Calculated properties

Co1 P1 Sc1 in Pnma, (010) surface plane, 7.4 Å thick by r2SCAN+rVV10 -> surface energy per unit area 2.40 J m-2
C14 Be₂W in P6₃/mmc, Zr replacing W, 1 in every 12 substituted by revTPSS (remark: doubtful: it includes the strain energy of another functional's geometry) -> energy of substitution 1.35 eV
S5 Se1 Sn2 Zr1 in Cm, two-dimensional crystal, 2-layer slab by HSE06+D3 -> calculated E_gap 1.36 eV
Al5 Co1 Mn4 in P4/mmm, (110) surface plane, 7.8 Å thick by PBEsol (remark: doubtful) -> degree of spin polarisation around E_F -9.16 %
alpha-Na₃AlF₆, neutral F vacancy (site 3 of 3), 40-atom host supercell by PBEsol -> cell spin magnetic moment 1 Bohr magnetons, highest spin magnetic moment among all atomic sites 0.051 Bohr magnetons
Br2 H1 K1 in P6₃/mmc, neutral Br vacancy, 32-atom simulation cell, with respect to the elemental phases by r2SCAN -> defect formation enthalpy ΔH_f 3.45 eV
C1 Hf2 N2 Zr1 in Immm by PBEsol -> atomic volume 11.8 Å^3/atom
C1 N3 Nb2 V2 in P3m1, (112̄0) surface plane, 5.8 Å thick by PBEsol -> surface energy per unit area 2.95 J m-2